Relaxed structures from a DFT study of the reaction NH3(g) → NH2* + H* (dissociative adsorption; NH2 goes to the Sc atom and H to the N atom) at two bonded surface atoms (bare Sc and bare N) on clean GaN(10-10)

They can include metastable forms and reference structures, such as a clean host or a free molecule. Learned potentials proposed many of the starting structures, and made any amorphous part.

A slab (Ga47H19N49Sc), relaxed in r2SCAN+rVV10 with the first 48 atoms held:
116
Lattice="12.7076 0 0 0 10.3482 0 0 0 22.5" pbc="T T F"
H 0 4.658 6
H 3.177 4.658 6
H 6.354 4.658 6
H 9.531 4.658 6
H 0 9.832 6
H 3.177 9.832 6
H 6.354 9.832 6
H 9.531 9.832 6
H 0 2.281 6.529
H 3.177 2.281 6.529
H 6.354 2.281 6.529
H 9.531 2.281 6.529
H 0 7.455 6.529
H 3.177 7.455 6.529
H 6.354 7.455 6.529
H 9.531 7.455 6.529
Ga 0 0 7.483
Ga 3.177 0 7.483
Ga 6.354 0 7.483
Ga 9.531 0 7.483
N 0 1.949 7.483
N 3.177 1.949 7.483
N 6.354 1.949 7.483
N 9.531 1.949 7.483
Ga 0 5.174 7.483
Ga 3.177 5.174 7.483
Ga 6.354 5.174 7.483
Ga 9.531 5.174 7.483
N 0 7.123 7.483
N 3.177 7.123 7.483
N 6.354 7.123 7.483
N 9.531 7.123 7.483
Ga 1.589 2.587 8.4
Ga 4.765 2.587 8.4
Ga 7.942 2.587 8.4
Ga 11.119 2.587 8.4
N 1.589 4.536 8.4
N 4.765 4.536 8.4
N 7.942 4.536 8.4
N 11.119 4.536 8.4
Ga 1.589 7.761 8.4
Ga 4.765 7.761 8.4
Ga 7.942 7.761 8.4
Ga 11.119 7.761 8.4
N 1.589 9.71 8.4
N 4.765 9.71 8.4
N 7.942 9.71 8.4
N 11.119 9.71 8.4
N 1.597 1.928 10.218
N 4.765 1.923 10.22
N 7.934 1.928 10.218
N 11.119 1.922 10.216
Ga 1.592 5.135 10.247
Ga 4.765 5.136 10.239
Ga 7.938 5.135 10.247
Ga 11.119 5.132 10.247
N 1.596 7.099 10.223
N 4.766 7.095 10.215
N 7.935 7.099 10.223
N 11.119 7.097 10.219
Ga 1.592 10.311 10.243
Ga 4.765 10.308 10.241
Ga 7.939 10.311 10.243
Ga 11.119 10.306 10.245
Ga 0.003 2.583 11.093
Ga 3.194 2.586 11.131
Ga 6.337 2.586 11.131
Ga 9.528 2.583 11.093
Ga 3.194 7.749 11.131
Ga 6.337 7.749 11.131
Ga 0.004 7.761 11.097
Ga 9.527 7.761 11.097
N 0.002 4.52 11.168
N 3.184 4.525 11.168
N 6.347 4.525 11.168
N 9.528 4.52 11.167
N 0.002 9.697 11.164
N 3.18 9.688 11.156
N 6.351 9.688 11.156
N 9.529 9.697 11.164
N 3.141 1.91 12.979
N 6.39 1.91 12.979
N 9.546 1.904 12.987
N 12.692 1.904 12.987
N 3.206 7.089 13.007
N 6.325 7.089 13.006
N 9.534 7.08 12.988
N 12.704 7.08 12.988
Ga 0.003 5.139 13.087
Ga 3.209 5.114 13.071
Ga 6.322 5.114 13.071
Ga 9.528 5.139 13.087
Ga 0.002 10.304 13.088
Ga 3.169 10.302 13.051
Ga 6.361 10.302 13.051
Ga 9.529 10.304 13.088
Ga 1.567 2.738 13.593
Ga 7.963 2.738 13.593
Ga 11.119 2.735 13.623
Ga 1.599 7.889 13.604
Ga 7.932 7.889 13.604
Ga 11.119 7.904 13.623
N 4.765 4.427 13.941
N 1.6 4.526 13.902
N 7.93 4.527 13.902
N 11.119 4.524 13.901
Ga 4.766 7.907 13.852
N 1.592 9.679 13.894
N 7.939 9.679 13.894
N 11.119 9.693 13.9
N 4.765 9.781 13.936
Sc 4.765 2.463 14.11
H 4.765 5.84 15.248
N 4.769 6.831 15.599
H 3.952 6.981 16.182
H 5.592 6.977 16.173

A slab (Ga47H19N49Sc), relaxed in r2SCAN+rVV10 with the first 48 atoms held:
116
Lattice="12.7076 0 0 0 10.3482 0 0 0 22.5" pbc="T T F"
H 0 4.658 6
H 3.177 4.658 6
H 6.354 4.658 6
H 9.531 4.658 6
H 0 9.832 6
H 3.177 9.832 6
H 6.354 9.832 6
H 9.531 9.832 6
H 0 2.281 6.529
H 3.177 2.281 6.529
H 6.354 2.281 6.529
H 9.531 2.281 6.529
H 0 7.455 6.529
H 3.177 7.455 6.529
H 6.354 7.455 6.529
H 9.531 7.455 6.529
Ga 0 0 7.483
Ga 3.177 0 7.483
Ga 6.354 0 7.483
Ga 9.531 0 7.483
N 0 1.949 7.483
N 3.177 1.949 7.483
N 6.354 1.949 7.483
N 9.531 1.949 7.483
Ga 0 5.174 7.483
Ga 3.177 5.174 7.483
Ga 6.354 5.174 7.483
Ga 9.531 5.174 7.483
N 0 7.123 7.483
N 3.177 7.123 7.483
N 6.354 7.123 7.483
N 9.531 7.123 7.483
Ga 1.589 2.587 8.4
Ga 4.765 2.587 8.4
Ga 7.942 2.587 8.4
Ga 11.119 2.587 8.4
N 1.589 4.536 8.4
N 4.765 4.536 8.4
N 7.942 4.536 8.4
N 11.119 4.536 8.4
Ga 1.589 7.761 8.4
Ga 4.765 7.761 8.4
Ga 7.942 7.761 8.4
Ga 11.119 7.761 8.4
N 1.589 9.71 8.4
N 4.765 9.71 8.4
N 7.942 9.71 8.4
N 11.119 9.71 8.4
N 1.597 1.929 10.22
N 4.765 1.924 10.222
N 7.933 1.929 10.22
N 11.119 1.921 10.215
Ga 1.592 5.127 10.248
Ga 4.765 5.128 10.245
Ga 7.939 5.127 10.248
Ga 11.119 5.132 10.246
N 1.587 7.095 10.219
N 4.765 7.095 10.218
N 7.944 7.095 10.219
N 11.119 7.098 10.221
Ga 1.589 10.317 10.243
Ga 4.765 10.314 10.24
Ga 7.942 10.317 10.243
Ga 11.119 10.307 10.247
Ga 0.002 2.583 11.096
Ga 3.196 2.587 11.145
Ga 6.335 2.587 11.144
Ga 9.529 2.583 11.096
Ga 0.001 7.762 11.102
Ga 3.176 7.752 11.101
Ga 6.354 7.752 11.101
Ga 9.53 7.762 11.102
N 0 4.52 11.165
N 3.18 4.526 11.167
N 6.351 4.526 11.167
N 9.531 4.52 11.165
N 0.003 9.697 11.168
N 3.179 9.688 11.158
N 6.352 9.688 11.158
N 9.528 9.697 11.168
N 3.145 1.906 12.991
N 6.386 1.906 12.991
N 9.549 1.902 12.988
N 12.689 1.902 12.988
N 0 7.081 12.994
N 3.181 7.081 12.996
N 6.35 7.081 12.996
N 9.53 7.081 12.994
Ga 0.003 5.136 13.085
Ga 3.207 5.11 13.089
Ga 6.323 5.11 13.089
Ga 9.528 5.136 13.086
Ga -0.001 10.306 13.092
Ga 3.153 10.317 13.051
Ga 6.378 10.317 13.05
Ga 9.532 10.307 13.092
Ga 1.568 2.73 13.596
Ga 7.962 2.73 13.597
Ga 11.119 2.737 13.626
Ga 1.591 7.896 13.627
Ga 4.765 7.91 13.622
Ga 7.94 7.897 13.627
Ga 11.119 7.899 13.63
N 1.593 4.518 13.892
N 4.765 4.485 13.918
N 7.938 4.518 13.893
N 11.119 4.526 13.898
N 1.591 9.687 13.91
N 4.765 9.717 13.907
N 7.94 9.687 13.91
N 11.119 9.687 13.903
Sc 4.765 2.55 14.148
H 4.768 0.395 15.611
N 4.767 1.312 16.104
H 3.953 1.336 16.709
H 5.581 1.337 16.71
